amorphous SiO2 with 4.1 OH per nm², surface O atom (bonded to H and Si, and to Ti of the adsorbate; donating an H bond to O; 0.4 Å below the adsorbate-free surface's top heavy atom; one of 2 alike) beside intact adsorbed TiI4, coverage 0.69 per nm² by PBEsol ΔSCF on r²SCAN+rVV10 geometries (remark: its lab check passed, but had no case like this; one small patch, and a learned potential made the glass; the surface is metastable, as it has a lower form) => core-level O 1s binding energy (from the vacuum level of the adsorbate-free surface, calibrated to one measured line) 538.24 eV, core-level O 1s binding-energy shift (relative to the substrate's own line) 0.08 eV